DFT results

crystal & space group & functional & total energy minus that of the P-4m2 configuration in which 44% of pairs are unlike [meV atom⁻¹] \\
\hline
AlGa2As3 & No. 119 & MACE-MPA-0+D3(BJ) (machine-learned potential) & -0.316 \\